First-principles data

- Sc(Me-amd)Cp adsorbed on Sc/Si-terminated ScSi(010) (axes c < a < b), Me-amd: N,N'-dimethylacetamidinate: rev-vdW-DF2 nearest surface Si distance from adsorbate Sc 2.59 Å, shortest bond from adsorbate Sc to surface Sc 3.27 Å, nearest surface Sc distance from adsorbate N 2.22 Å, length of the Sc–N bond in the adsorbed state 2.28 Å, r_max(C–N), adsorbate-internal bonds 1.46 Å, r_max(Sc–C), adsorbate-internal bonds 2.47 Å